Calculated properties

* W substituting for one Ru atom 3.9 Å beneath the stepped Ru(10-15) surface: rev-vdW-DF2 (remark: this method missed its lab check on pure metals) substitutional energy of W at the Ru site (μ_W and μ_Ru from the pure solids) -0.35 eV
* one aluminum atom incorporated on the nickel sublattice of NiSi2 at 3.8 Å below the silicon-terminated (111) face: rev-vdW-DF2 (remark: this method missed its lab check on pure metals; metastable, as a structure with a displaced host atom lies lower) Al_Ni defect formation energy (μ_Al from solid Al, μ_Ni from ferromagnetic bulk Ni) 2.84 eV
* B in place of one Si atom 2.1 Å below the Ru/Si-terminated CsCl-type RuSi(110) surface: r2SCAN+rVV10 on rescaled rev-vdW-DF2 geometries (remark: the same calculation in rev-vdW-DF2 missed its lab check on pure metals) reaction energy of B-for-Si substitution by BH3 gas, with 3/2 H2(g) and solid Si as by-products 0.75 eV, energy change on moving the impurity to this site from an equivalent site 4.2 Å below the surface 0.01 eV
* Ni/Si-terminated NiSi(111) with one Si atom in the outermost plane replaced by B, axes b < a < c: RPBE on rescaled rev-vdW-DF2 geometries (remark: the same calculation in rev-vdW-DF2 missed its lab check on pure metals) reaction energy of B-for-Si substitution by BH3 gas, with 3/2 H2(g) and solid Si as by-products -0.04 eV, energy change on moving the impurity to this site from an equivalent site 4.9 Å below the surface -0.55 eV
* one germanium atom incorporated on the tantalum sublattice of Al3Ta at 4.0 Å below the aluminum-terminated (110) face, Ge relaxes off the site: r2SCAN+rVV10 on rescaled rev-vdW-DF2 geometries (remark: the same calculation in rev-vdW-DF2 missed its lab check on pure metals) substitutional energy of Ge at the Ta site (μ_Ge and μ_Ta from the pure solids) 2.76 eV
* Mo(110) with one top-layer Mo atom replaced by Ru: BEEF-vdW on rescaled rev-vdW-DF2 geometries (remark: the same calculation in rev-vdW-DF2 missed its lab check on pure metals) substitutional energy of Ru at the Mo site (μ_Ru and μ_Mo from the pure solids) -0.06 eV, energy change on moving the impurity to this site from an equivalent site 4.4 Å below the surface -0.64 eV
* Pt in place of one Ru atom 2.1 Å below the Al/Ru-terminated RuAl(110) surface: BEEF-vdW on rescaled rev-vdW-DF2 geometries (remark: the same calculation in rev-vdW-DF2 missed its lab check on pure metals) substitutional energy of Pt at the Ru site (μ_Pt and μ_Ru from the pure solids) -1.13 eV, energy change on moving the impurity to this site from an equivalent site 4.2 Å below the surface 0.07 eV
* B in place of one Pt atom 4.0 Å below the Si-terminated PtSi(011) surface, axes b < a < c, B relaxes off the site: RPBE on rescaled rev-vdW-DF2 geometries (remark: the same calculation in rev-vdW-DF2 missed its lab check on pure metals) reaction energy of B-for-Pt substitution by BH3 gas, with 3/2 H2(g) and solid Pt as by-products 1.65 eV
* Co/Si-terminated CoSi(100) with one Si atom in the outermost plane replaced by As: RPBE on rescaled rev-vdW-DF2 geometries (remark: the same calculation in rev-vdW-DF2 missed its lab check on pure metals; the clean slab may be magnetic) reaction energy of As-for-Si substitution by AsH3 gas, with 3/2 H2(g) and solid Si as by-products -0.44 eV
* Sn substituting for one Pt atom at a depth of 2.3 Å in Pt(111): r2SCAN+rVV10 on rescaled rev-vdW-DF2 geometries (remark: the same calculation in rev-vdW-DF2 missed its lab check on pure metals) E_sub (Sn replacing Pt, solid α-Sn and solid Pt references) -1.78 eV, energy change on moving the impurity to this site from an equivalent site 4.6 Å below the surface -0.28 eV
* Pt in place of one Nb atom 3.3 Å below the Si-terminated NbSi2(10-12) surface: BEEF-vdW on rescaled rev-vdW-DF2 geometries (remark: the same calculation in rev-vdW-DF2 missed its lab check on pure metals) substitutional energy of Pt at the Nb site (μ_Pt and μ_Nb from the pure solids) 1.17 eV, energy change on moving the impurity to this site from an equivalent site 4.1 Å below the surface -0.38 eV
* S in place of one Co atom in the top plane of the ferromagnetic Co(0001) surface: RPBE on rescaled rev-vdW-DF2 geometries (remark: the same calculation in rev-vdW-DF2 missed its lab check on pure metals) E_f(S_Co) referenced to H2S(g) − H2(g) and to FM bulk Co -0.60 eV, energy change on moving the impurity to this site from an equivalent site 4.0 Å below the surface -1.76 eV
* one boron atom incorporated on the aluminum sublattice of CoAl at 4.1 Å below the Al/Co-terminated (110) face: RPBE on rescaled rev-vdW-DF2 geometries (remark: the same calculation in rev-vdW-DF2 missed its lab check on pure metals) reaction energy of B-for-Al substitution by BH3 gas, with 3/2 H2(g) and solid Al as by-products 1.09 eV
* single Si-for-Ti substitution 1.3 Å under the Al-terminated (110) face of γ-phase TiAl, indices of the four-atom cell: r2SCAN+rVV10 on rescaled rev-vdW-DF2 geometries (remark: the same calculation in rev-vdW-DF2 missed its lab check on pure metals; the slab may have a lower magnetic state) substitutional energy of Si at the Ti site (μ_Si and μ_Ti from the pure solids) -0.09 eV, energy change on moving the impurity to this site from an equivalent site 4.2 Å below the surface -0.19 eV
* S_Rh in the first atomic plane of stepped Rh(211): rev-vdW-DF2 (remark: this method missed its lab check on pure metals) substitutional formation energy E_f (μ_S from gaseous H2S minus H2, μ_Rh from bulk solid Rh) -1.92 eV
* Nb substituting for one Ir atom at a depth of 2.2 Å in Ir(111): RPBE on rescaled rev-vdW-DF2 geometries (remark: the same calculation in rev-vdW-DF2 missed its lab check on pure metals) substitutional energy of Nb at the Ir site (μ_Nb and μ_Ir from the pure solids) -2.64 eV, energy change on moving the impurity to this site from an equivalent site 4.4 Å below the surface -0.61 eV
* substitutional Mg at the W site 3.1 Å below the Si-terminated (112) surface of tetragonal WSi2: BEEF-vdW on rescaled rev-vdW-DF2 geometries (remark: the same calculation in rev-vdW-DF2 missed its lab check on pure metals) substitutional energy of Mg at the W site (μ_Mg and μ_W from the pure solids) 2.12 eV, energy change on moving the impurity to this site from an equivalent site 5.1 Å below the surface -0.22 eV
* Ti_Mo defect 4.6 Å beneath the Si-terminated hexagonal MoSi2(10-11) surface: RPBE on rescaled rev-vdW-DF2 geometries (remark: the same calculation in rev-vdW-DF2 missed its lab check on pure metals) substitutional energy of Ti at the Mo site (μ_Ti and μ_Mo from the pure solids) -0.23 eV
* one nitrogen atom incorporated on the silicon sublattice of Ti5Si3 at 5.1 Å below the Si/Ti-terminated (0001) face: r2SCAN+rVV10 on rescaled rev-vdW-DF2 geometries (remark: the same calculation in rev-vdW-DF2 missed its lab check on pure metals; the slab may have a lower magnetic state) reaction energy of N-for-Si substitution by NH3 gas, with 3/2 H2(g) and solid Si as by-products 1.97 eV
* one tin atom incorporated on the molybdenum sublattice of Mo3Si at 1.5 Å below the silicon-terminated (110) face, Sn relaxes off the site: BEEF-vdW on rescaled rev-vdW-DF2 geometries (remark: the same calculation in rev-vdW-DF2 missed its lab check on pure metals) E_sub (Sn replacing Mo, solid α-Sn and solid Mo references) 1.30 eV, energy change on moving the impurity to this site from an equivalent site 4.1 Å below the surface -1.61 eV
* Si-terminated CoSi2(111) with one Si atom in the surface plane replaced by Rh, Rh relaxes off the site: r2SCAN+rVV10 on rescaled rev-vdW-DF2 geometries (remark: the same calculation in rev-vdW-DF2 missed its lab check on pure metals; the thin clean slab is slightly more stable with its upper planes slid) substitutional energy of Rh at the Si site (μ_Rh and μ_Si from the pure solids) 0.17 eV, energy change on moving the impurity to this site from an equivalent site 6.1 Å below the surface -0.22 eV
* As substituting for one Cu atom at a depth of 1.2 Å in Cu(110), As relaxes off the site: RPBE on rescaled rev-vdW-DF2 geometries (remark: the same calculation in rev-vdW-DF2 missed its lab check on pure metals) reaction energy of As-for-Cu substitution by AsH3 gas, with 3/2 H2(g) and solid Cu as by-products -0.68 eV, energy change on moving the impurity to this site from an equivalent site 3.7 Å below the surface -0.61 eV
* one tungsten atom incorporated on the silicon sublattice of ScSi at 5.4 Å below the scandium-terminated (010) face, axes c < a < b: BEEF-vdW on rescaled rev-vdW-DF2 geometries (remark: the same calculation in rev-vdW-DF2 missed its lab check on pure metals; run without spin, though it may be magnetic) substitutional energy of W at the Si site (μ_W and μ_Si from the pure solids) 3.74 eV
* one hafnium atom incorporated on the iridium sublattice of IrSi at 3.5 Å below the silicon-terminated (011) face, axes b < a < c: BEEF-vdW on rescaled rev-vdW-DF2 geometries (remark: the same calculation in rev-vdW-DF2 missed its lab check on pure metals; a whole plane shifted sideways, so it may depend on the slab's size) substitutional energy of Hf at the Ir site (μ_Hf and μ_Ir from the pure solids) 0.25 eV